Computed values

An N atom (bonded to 2 C, and to Al of the surface) of intact adsorbed pyridine on α-Al2O3(1-102) after hydroxylation, with 4.1 OH/nm² in terminal and 4.1 OH/nm² in bridging positions (coverage 0.82 × 10¹⁴ cm⁻²) was studied in r2SCAN ΔSCF on r2SCAN+rVV10 geometries, where its N 1s core-level binding energy (CLBE, from the surface's pre-adsorption vacuum level, aligned to one measured peak) equals 404.65 eV. An N atom (bonded to 2 C and Si; N-C 1.48 Å, N-Si 1.77 Å) of intact adsorbed SiH2(NEt2)2 on H-covered Ru(0001) (θ = 1 ML, fcc sites) (coverage 0.63 × 10¹⁴ cm⁻²) was studied in PBEsol ΔSCF on r2SCAN+rVV10 geometries (remark: its lab check passed, but had no case like this; at best metastable, as a reacted form is lower), where its E_B(N 1s) (E_F = 0, calibrated to one experimental line) equals 398.30 eV.